Calculations on a bilayer of H-WSeTe (Te-W-Se from the bottom) on H-WSeTe (Se-W-Te from the bottom) in AbA CbC stacking (stacking listed bottom to top, anions in uppercase) with r²SCAN+rVV10 (remark: not checked against measurements) yield a total energy relative to the AbA BaB configuration of 42.91 meV per unit cell, a perpendicular distance between facing atomic planes of neighbouring layers of 3.853 Å, an interlayer shear mode of rigid layers of 5.9 cm^-1 and a LB mode frequency (rigid-layer approximation) of 20.5 cm^-1.